Calculated properties

With PBE, we obtain for a thin film exposing the (010) face of RhSi (approximately 9 Å thick, with Co on the outermost Rh sites) a density of states within about 0.2 eV of the Fermi energy of 0.438 states/eV per atom.
Calculations on CsNaPdI<sub>2</sub>Br<sub>4</sub> (#119) with rev-vdW-DF2 yield a mean atomic volume of 34.0 A^3/atom.
With r2SCAN, we obtain for the (11-20) surface of MnZnS2 (P3m1) (3.8 Å film) (remark: not the ground state) a largest atomic spin magnetic moment of 4.403 Bohr magnetons.
With LDA, we obtain for the (001) surface plane of B20 CoSi (4.4 Å thick film) an E<sub>vac</sub> − E<sub>F</sub> of 4.85 eV. In the lab, CoSi (P213) shows a work function of 4.87 eV (polycrystal).
With PBEsol, we obtain for Al<sub>4</sub>BSb<sub>5</sub> (#44) an orientationally averaged effective hole mass (harmonic average) of 0.143 m₀, a modulus of rigidity (Hill average) of 33.01 GPa, a Young's modulus (Voigt–Reuss–Hill average) of 83.53 GPa, a Poisson's ratio ν<sub>H</sub> in the Hill approximation of 0.266 and a H<sub>V</sub> (empirical estimate) of 4.984 GPa.
With r2SCAN, we obtain for Bi at the Si position (BiSi) (site 4 of 4) in Ti<sub>3</sub>IrSi<sub>4</sub> (#6) (doped with 25% bismuth) a density of states within about 0.4 eV of the Fermi energy of 0.571 states/eV per atom.
With PBE, we obtain for monoclinic HfO2 (P21/c) an average bond length from Hf to its 7 closest atoms of 2.163 Å.
With PBE, we obtain for the (110) surface plane of CsTlClI (#99) (10.6 Å thick film) an IP of 5.03 eV.
Calculations on GeTi2SnO8 (R3m) with AM05 (remark: doubtful: it includes the strain energy of another functional's geometry) yield an enthalpy of mixing ΔH<sub>mix</sub> from the R3m end members GeTi<sub>3</sub>O<sub>8</sub> and GeSn<sub>3</sub>O<sub>8</sub> of -11.21 meV per atom.
Calculations on the (10-10) surface plane of CoZnTe<sub>2</sub> (#164) (7.3 Å thick film) with SevenNet-l3i5 (machine-learned potential) yield a surface energy γ of 0.28 J m-2.
With HSE06@PBE, we obtain for 6H-ZnS a calculated lowest direct bandgap of 3.444 eV. Measurements on it find a band gap of 3.84 eV (6H).
Calculations on Mn at the Sc position (MnSc) (site 2 of 2) in ScAlO<sub>3</sub> (#146) (1 of 8 replaced) with PBEsol yield a calculated widest gap in the density of states around E<sub>F</sub> of 1.309 eV and a calculated energy gap between occupied and unoccupied states of 0.666 eV.